DFT results

At the DFT-PBEsol level, Al diffusion along the Σ5 (001) twist grain boundary in bcc Mo (remark: the same calculation in r2SCAN missed its lab check) shows a segregation energy referenced to the solute's lowest-energy site in bulk Mo (negative values favor segregation) of -0.21 eV.